{"formula": "lanthanum fluoride selenide", "sg": "P63/mmc, #194", "xc": "DFT-r2SCAN", "shear modulus μ [GPa]": 45.0, "elastic modulus (E) [GPa]": 115, "negative ratio of transverse to axial strain": 0.28, "density [g cm⁻³]": 6.18, "K [GPa]": 82.8, "universal anisotropy index (5G_V/GR + KV/KR − 6)": 0.14}